Calculations on a free-standing (111) film of 6 cation layers cut from cubic (fluorite, Fm-3m) CeO2 (1×2 cell, bare) with r2SCAN+rVV10 (remark: not checked against measurements) yield an effective coordination number in cation layer 1 (counted from the surface, mean of both faces) of 7.0, an effective coordination number in cation layer 2 (counted from the surface, mean of both faces) of 8.0 and an effective coordination number in cation layer 3 (counted from the surface, mean of both faces) of 8.0.